Formula, Symmetry, Case, Method, Remark, Result, experiment
Heusler FeCo2Ge, Fm-3m, "palladium on the iron site (Pd(Fe)), sublattice concentration 1/8", GGA-PBEsol, -, DOS near EF (about ±0.4 eV) 0.900 states/eV per atom; spin polarisation near the Fermi level -54.70 %; total magnetic moment per cell 38.8 μ_B; largest local spin magnetic moment μ_spin 2.869 μ_B, -
HfAgZn (10-10), P-62m, d_slab = 20.1 Å, BEEF-vdW, doubtful: it includes the strain energy of another functional's geometry, surface energy γ 1.42 J/m², -
Co2PtPd, P4/nmm, "(100) surface, 4.0 Å film", GGA-PBEsol, -, calculated E_gap 0.00 eV, -
24R-silicon carbide, R3m, -, GGA-PBEsol, -, calculated largest spacing between adjacent energy levels near the Fermi level 1.612 eV; calculated energy gap between occupied and unoccupied states 1.612 eV, "band gap = 2.73 eV (24R, 8 K, exciton energy gap)"
FeCo3Ga2, P4/mmm, -, PBEsol+DMFT, -, highest long-lived on-site d-electron moment in the paramagnetic (PM) phase 2.575 μ_B; largest instantaneous d-shell moment m_inst 2.785 μ_B, -
Pt3Au, C2/m, "cadmium on the gold site (Cd(Au)), sublattice concentration 1/9", SG4, doubtful: it includes the strain energy of another functional's geometry, substitution energy -0.83 eV, -
Ca2AgZn2P3, P63/mmc, "neutral antisite phosphorus on the zinc sublattice (P(Zn)), 48-atom host supercell, chemical potentials taken from the elemental phases", GGA-PBEsol, -, defect formation enthalpy ΔHf 2.28 eV, -
CaCu2Sb2O4Se2, P-1, "phosphorus on the selenium site (P(Se)), sublattice concentration 1/8", r²SCAN+D3(BJ), doubtful, substitution energy 1.09 eV, -
MnFe4Co2, Fmm2, "gallium on the cobalt site (Ga(Co)) (site 2 of 2), doped with 12.5% gallium", r²SCAN, -, DOS near EF (about ±0.4 eV) 0.595 states/eV per atom; spin polarisation near the Fermi level -46.31 %; total magnetic moment per cell 69.98 μ_B; largest local spin magnetic moment μ_spin 3.519 μ_B, -
InNiBi, F-43m, -, LDA, -, DOS near EF (about ±0.2 eV) 0.407 states/eV per atom; Fermi velocity averaged over the Fermi surface 7.772 10⁵ m/s; G_Hill 32.74 GPa; VRH Young's modulus 88.22 GPa; elastic stiffness coefficient c11 163.6 GPa; elastic stiffness coefficient c12 62.49 GPa, -
Au7CuAl2, I4/mmm, "neutral aluminum-site vacancy (V(Al)), 30-atom host supercell, chemical potentials taken from the elemental phases", r²SCAN, -, defect formation enthalpy ΔHf 1.47 eV, -
In6AlSb7, Cm, "Pb substituting for In (site 4 of 6), 1 in 18", r²SCAN+rVV10, -, substitution energy 1.14 eV, -